Calculated properties

r2SCAN+rVV10 predicts that the band of the symmetric C-H stretch of CH3 bonded to N (6 modes per cell) at the reacting site after the step Al-O-H* + Hf(NMe2)4 → Al-O-Hf(NMe2)3* + HNMe2 (earlier: AlMe3 monomer binds at O-H and loses Me as CH4, then H2O replaces the grafted group's Me with OH, releasing CH4 (twice)) on hydroxylated α-cristobalite SiO2(101) (single silanols, 4.9 OH/nm²) (1.6 nm² per periodic cell) (remark: such values missed their lab check in r2SCAN+rVV10; the product may have lower forms) has an intensity-weighted average harmonic wavenumber of 2939 cm^-1, an anharmonic vibrational frequency in the Morse approximation of 2809 cm^-1 and a harmonic vibrational frequency upon H-to-D isotopic substitution of 2110 cm^-1.